DFT-r2SCAN run on titanium digermanide (TiGe₂) (No. 180) finished: unit cell dimension a = 4.919 Å, lattice parameter c = 6.783 Å, density ρ = 6.770 g cm⁻³, average nearest-neighbour interatomic distance = 2.668 Å; vs expt.: TiGe2 (TiSi2 type, Fddd): density 6.69 g/cm³ (X-ray)
BEEF-vdW run on BaMgAu₂Zn (No. 5) finished: DOS near E_F (about ±0.4 eV) = 0.462 states/eV per atom
PBEsol+DMFT run on RuCo₆ (No. 12), +0.5% biaxial strain in the (100) plane finished: largest local d moment surviving at long times in the paramagnet = 0.606 μ_B, largest instantaneous d-electron local moment = 1.586 μ_B, mass enhancement factor = 1.900
revTPSS run on Sr₃NiSb₂O₉ (No. 164) (remark: doubtful: it includes the strain energy of another functional's geometry) finished: formation energy = -2.07 eV per atom